{"compound": "ordered Cs0.2K0.8", "space_group": "C2/m", "system": "(010) face, 7.4 Å film", "method": "LDA", "surface energy per unit area [J/m^2]": 0.1}
{"compound": "omega-phase titanium", "system": "(10-10) face, 14.5 Å film", "method": "PBE", "surface energy per unit area [J/m^2]": 2.4, "measured": "Ti (P63/mmc): mean surface energy = 1.7 J/m²"}
{"compound": "t-tellurium", "system": "(10-11) face, 8.4 Å film", "method": "PBEsol", "remark": "doubtful: it includes the strain energy of another functional's geometry", "surface energy per unit area [J/m^2]": 0.4}
{"compound": "Nb2WMo2", "space_group": "R-3m", "system": "(0001) surface, 13.8 Å film", "method": "PET-OMat-S (machine-learned potential)", "surface energy per unit area [J/m^2]": 3.1}
{"compound": "antifluorite diberyllium boride", "system": "(111) face, 7.9 Å film", "method": "PBE", "surface energy per unit area [J/m^2]": 1.7}
{"compound": "ordered Sc0.5Al0.5N", "space_group": "Pna21", "system": "(010) face, 6.8 Å film", "method": "PET-OMat-S (machine-learned potential)", "surface energy per unit area [J/m^2]": 1.7}
{"compound": "PdNi", "space_group": "P-6m2", "system": "(11-20) surface, 9.3 Å film", "method": "PBEsol", "surface energy per unit area [J/m^2]": 1.9}
{"compound": "B20 nickel monosilicide", "system": "(001) face, 6.7 Å film", "method": "WC", "remark": "doubtful: it includes the strain energy of another functional's geometry", "surface energy per unit area [J/m^2]": 1.2}
{"compound": "ZnHg2Te3", "space_group": "Imm2", "system": "(010) face, 20.6 Å film", "method": "rSCAN", "remark": "doubtful: it includes the strain energy of another functional's geometry", "surface energy per unit area [J/m^2]": 0.2}
{"compound": "β-cristobalite silica", "space_group": "I-42d", "system": "(110) face, 8.9 Å film", "method": "PBE+D4", "surface energy per unit area [J/m^2]": 2.1, "measured": "SiO2 (phase not stated): mean surface energy = 0.287 J/m² (surface free energy in vacuo)"}
{"compound": "ordered Ga0.4Al0.6As", "space_group": "I-4m2", "system": "(100) face, 6.1 Å film", "method": "rSCAN", "remark": "doubtful: it includes the strain energy of another functional's geometry", "surface energy per unit area [J/m^2]": 0.8}
{"compound": "ordered Zr0.5Ti0.5O2", "space_group": "Pc", "system": "(010) face, 5.0 Å film", "method": "MACE-MPA-0 (machine-learned potential)", "surface energy per unit area [J/m^2]": 0.7}
{"compound": "Al2GaAs3", "space_group": "Immm", "system": "(001) face, 16.8 Å film", "method": "PBEsol", "surface energy per unit area [J/m^2]": 0.9}
{"compound": "Al2Ga2InAs5", "space_group": "Cm", "system": "(010) face, 8.2 Å film", "method": "r2SCAN", "remark": "doubtful: it includes the strain energy of another functional's geometry", "surface energy per unit area [J/m^2]": 0.7}
{"compound": "NiAsSe", "space_group": "P213", "system": "(001) surface, 5.9 Å film", "method": "PET-OMat-S (machine-learned potential)", "surface energy per unit area [J/m^2]": 0.4}
{"compound": "SnHfS4", "space_group": "Imma", "system": "(110) face, 5.1 Å film", "method": "PBE", "remark": "doubtful: it includes the strain energy of another functional's geometry", "surface energy per unit area [J/m^2]": 0.3}
{"compound": "rutile vanadium dioxide", "space_group": "P42/mnm", "system": "(001) face, 4.2 Å film", "method": "r2SCAN", "remark": "doubtful: it includes the strain energy of another functional's geometry", "surface energy per unit area [J/m^2]": 1.8}
{"compound": "AgInS2 (silver indium sulfide)", "space_group": "R-3m", "system": "(11-20) face, 7.6 Å film", "method": "LDA", "remark": "doubtful: it includes the strain energy of another functional's geometry", "surface energy per unit area [J/m^2]": 0.6}
{"compound": "TiIrSi2", "space_group": "Pmc21", "system": "(010) surface, 13.9 Å film", "method": "PBEsol", "surface energy per unit area [J/m^2]": 1.8}
{"compound": "ZrTiSi2", "space_group": "P21/m", "system": "(010) surface, 5.5 Å film", "method": "PET-MAD-S 1.6 (machine-learned potential)", "surface energy per unit area [J/m^2]": 2.0}
{"compound": "GaAl2In3P3As3", "space_group": "Cm", "system": "(010) face, 12.3 Å film", "method": "PBEsol", "surface energy per unit area [J/m^2]": 0.7}
{"compound": "YTiSi", "space_group": "P4/nmm", "system": "(100) surface, 4.0 Å film", "method": "BLYP", "remark": "doubtful: it includes the strain energy of another functional's geometry", "surface energy per unit area [J/m^2]": 1.3}
{"compound": "ordered ZnS0.5Se0.5", "space_group": "R3m", "system": "(11-20) face, 7.9 Å film", "method": "PBE", "surface energy per unit area [J/m^2]": 0.3}
{"compound": "CdCuSe2", "space_group": "R3m", "system": "(11-20) surface, 6.0 Å film", "method": "PBEsol", "surface energy per unit area [J/m^2]": 0.4}